amorphous InGaZnO4 with a low mass density of 4.75 g cm⁻³, O atom (bonded to 2 In and 1 Ga; 1.81 Å from the defect) at interstitial H (charge -1; as a hydroxyl; nearest metals Ga at 2.4 Å, Ga at 2.5 Å, Zn at 2.5 Å, Zn at 3.2 Å and In at 3.4 Å); HSE06 on r2SCAN geometries (remark: such values missed their lab check; a learned potential made the glass; metals trap two of the electrons, and in HSE06 such forms are almost never as stable as charge +1; includes a lasting rearrangement of the glass; the sign means little, as η is near 1); quadrupole coupling C_Q of ¹⁷O: 2.89 MHz